Computed values

- baddeleyite-type HfO2, complex of indium at the hafnium position and sulfur at the oxygen position, charge +3, on the O site with 4 Hf at 2.14 to 2.25 Å, atom: Hf with 6 O at 1.97 to 2.34 Å and 1 S at 2.67 Å, 2.4 Å from the defect: r²SCAN ground-state q_Bader(Hf) 2.58 e, defect-induced change in the Bader charge on hafnium -0.07 e
- TiSi2 (No. 63), V_Si–Cl complex, energetically preferred Si site, Cl adjacent to 4 Ti and 8 Si, includes forming the vacancy, chlorine uptake from HCl giving off H2, removed atom going to pure silicon: r²SCAN+rVV10 on rescaled r²SCAN geometries (remark: not checked against measurements) E_sol (no ZPE) 3.12 eV, solution energy including r2SCAN zero-point energy 3.10 eV
- ZrHfO4 (No. 4), interstitial palladium, alloy with ordered site occupancies: r²SCAN (remark: the spin is unsure; a lower state may be missing) no. of unpaired e⁻ (charge -3) 1, no. of unpaired e⁻ (charge -4) 0.0, m_loc(Pd), q = +3, PAW-sphere projection 0.48 Bohr magnetons, m_loc(Pd), q = +1, PAW-sphere projection 0.61 Bohr magnetons, m_loc(Pd), q = -3, PAW-sphere projection 0.11 Bohr magnetons
- amorphous InZnO_x (In/Zn = 5/1), O atom (bonded to 3 In and 1 Zn; 3.71 Å from the defect) at interstitial H (charge +1; as a hydroxyl; nearest metals In at 2.6 Å, In at 2.7 Å, In at 2.8 Å, In at 2.9 Å and In at 3.1 Å): HSE06 on r²SCAN geometries (remark: such values missed their lab check; a learned potential made the glass) ¹⁷O quadrupole coupling constant (C_Q) 3.32 MHz
- reactant complex of the gas-phase protolysis Rh(C2H4)2Cp + HBr → Rh(C2H4)2Br + CpH, in the singlet electronic state: ωB97X-D3(BJ) r_H–C (bond formed during the reaction) 2.79 Å, Mayer bond order (MBO) of the H–C bond created during the reaction 0.00
- pristine GaN(10-10), ordered monolayer of the thiol C12H10S (R-SH → RS* + H*, R = biphenyl-4-yl, H* on a surface anion), 2.43 molecules/nm², 2 per cell: optB88-vdW on rev-vdW-DF2 geometries (remark: not checked against measurements) ΔE_rxn per molecule (vs uncoated surface + gas, negative if favourable) -3.75 eV
- MgF2 (No. 136), rutile-type structure, shear on (001) along [010], other stresses relaxed: r²SCAN deformation energy (1.4% strain in shear) 0.4 meV/atom, deformation energy (3.5% strain in shear) 2.4 meV/atom, deformation energy (7% strain in shear) 9.6 meV/atom, deformation energy (10.5% strain in shear) 21.6 meV/atom, deformation energy (14% strain in shear) 38.4 meV/atom, deformation energy (17.5% strain in shear) 59.9 meV/atom
- isolated Co adatom on Cu(110) under 3% biaxial tensile strain: transition-state theory on PBEsol with r²SCAN+rVV10's prefactor (remark: not checked against measurements; the adatom is metastable, as it's lower once it enters or rearranges the surface) k_hop per path along the easiest direction (T = 25 °C) 1.1e+07 s⁻¹, k_hop per path along the easiest direction (T = 100 °C) 1.3e+08 s⁻¹, k_hop per path along the easiest direction (T = 250 °C) 2.1e+09 s⁻¹, k_hop per path along the easiest direction (T = 400 °C) 1e+10 s⁻¹